DFT results

Q: What does DFT (r2SCAN) give for monoclinic Cd1 Cu2 Ge1 S2 Te2 [C2, No. 5]?
A: The V/N is 23.9 Å3/atom.

Q: What does DFT (r2SCAN) give for tetragonal Ba1 O8 [I4_1/a, No. 88]?
A: The total magnetic moment per atom is 0.67 Bohr magnetons per atom.

Task: estimate the DFT (r2SCAN) result for orthorhombic As3 Bi1 O6 [P2_12_12_1, No. 19].
Answer: weighted surface energy γ̄ (Wulff shape) 0.16 J m-2, surface area fraction of the dominant form on the equilibrium crystal shape 70 %, flatness of the equilibrium crystal shape 1.77, elongation of the equilibrium crystal shape 2.42 and formation energy E_f of 5 nm NPs -1.230 eV atom⁻¹

Task: estimate the DFT (r2SCAN) result for Co5Ga4Ge [R-3m].
Answer: bulk modulus B 187 GPa

Q: What does hybrid DFT (HSE06) give for orthorhombic Ac2 O7 Pb2 [Imma, No. 74]?
A: The calculated lowest direct bandgap is 1.40 eV and the calculated E_g^SOC is 1.40 eV.

Q: What does r²SCAN+rVV10 give for LiTlMg2Zn4S8 [Pmn21]?
A: The rigidity modulus is 24 GPa and the modulus of elasticity is 64 GPa.

Q: What does DFT (r2SCAN) give for the (201) face of monoclinic Mn7 Ni1 O16 [P2/m, No. 10] (on: cation) (remark: with the H2O split)?
A: The adsorption energy E_ads of H2O on a surface metal or metalloid cation is -1.65 eV and the adsorption energy difference (H2O minus NH3) at a metal or metalloid cation site is 0.32 eV.

Q: What does DFT (r2SCAN) give for the (111) face of tetragonal Mo2 Ta1 W2 [P4/nmm, No. 129]?
A: The surface energy per unit area is 3.41 J m-2.

Q: What does r²SCAN+rVV10 give for triclinic Cs11 In1 Nb4 S12 Te4 [P1, No. 1]?
A: The ΔE_f is -1.32 eV atom⁻¹.

Task: estimate the r²SCAN with independent particles and HSE06's gap, where absorption reaches 1 per μm result for rhombohedral O12 Tl3 Y5 [R-3, No. 148] (gap: HSE06, wavelength: 589, thickness: 500) (remark: by direct transitions alone, 0.39 eV above the indirect gap).
Answer: threshold energy hν for an absorption coefficient of 1 per micron 3.19 eV

Q: What does r²SCAN+rVV10 give for orthorhombic Ag2 Mo1 O4 [Fddd, No. 70]?
A: The total magnetic moment per atom is 0.00 Bohr magnetons per atom.

Task: estimate the hybrid DFT (HSE06) result for orthorhombic Cs2 O3 Sn1 [Cmc2_1, No. 36].
Answer: ΔE_f -1.52 eV atom⁻¹

Q: What does DFT (r2SCAN) give for the (0001) surface of Ti4Au6N3 [R-3m]?
A: The surface energy per unit area is 0.90 J m-2.

Q: What does hybrid DFT (HSE06) give for Sr2ZrSiO6 [Fm-3m]?
A: The calculated lowest direct bandgap is 5.43 eV.

Q: What does r²SCAN+rVV10 give for Li2BaSnS4 [I-42m]?
A: The ΔE_f is -1.47 eV atom⁻¹.

Q: What does DFT (r2SCAN) give for the (112) face of tetragonal Al1 Nb1 Ti2 [I4/mmm, No. 139]?
A: The surface energy per unit area is 2.01 J m-2.

Q: What does DFT (r2SCAN) give for monoclinic Ag2 F8 Sn1 [C2/m, No. 12]?
A: The elongation of the equilibrium crystal shape is 1.32, the flatness of the equilibrium crystal shape is 1.62, the surface area fraction of the dominant form on the equilibrium crystal shape is 40 %, the weighted surface energy γ̄ (Wulff shape) is 0.27 J m-2 and the formation energy E_f of 5 nm NPs is -1.873 eV atom⁻¹.

Q: What does DFT (r2SCAN) give for the (001) face of tetragonal B1 Ni1 Pr1 [P4/nmm, No. 129] (treated as non-magnetic)?
A: The surface energy per unit area is 0.65 J m-2.

Task: estimate the DFT (r2SCAN) result for rhombohedral C2 K1 O6 Sc1 [R-3c, No. 167].
Answer: V/N 12.8 Å3/atom

Task: estimate the DFT (r2SCAN) result for hexagonal Al8 Sr1 Th3 [P6/mmm, No. 191].
Answer: bulk modulus B 77 GPa

Task: estimate the DFT (r2SCAN) result for orthorhombic Be2 Ni5 Ta1 [Cmmm, No. 65].
Answer: total magnetic moment per atom 0.00 Bohr magnetons per atom

Task: estimate the DFT (r2SCAN) result for orthorhombic Ba1 O3 Si1 [Pnma, No. 62].
Answer: V/N 14.8 Å3/atom

Task: estimate the OFR2 result for IrPd3Pt4Si4 [P-43m].
Answer: ΔE_f -0.69 eV atom⁻¹

Task: estimate the DFT (r2SCAN) result for CoAu7As16 [P1].
Answer: ΔE_f -0.01 eV atom⁻¹